1. NaGa5Ti2O12 (space group Pbam, orthorhombic): HSE06 calculated E_gap 4.56 eV
2. HoHf3TaC5 (space group R3m): PBEsol, Reuss's bound at 300 K PBEsol-calculated K_Reuss at room temperature 232 GPa
3. Ti3CAs (space group Cmcm, orthorhombic): r²SCAN, for the best-conducting or the mean polarisation (remark: above a zero of ε1 at 1.00 eV that is too damped to count) lowest plasmon resonance energy (max-conductivity or avg. polarization) 20.22 eV
4. CaPb3 (space group Pm-3m, cubic): r2SCAN formation energy -0.41 eV atom⁻¹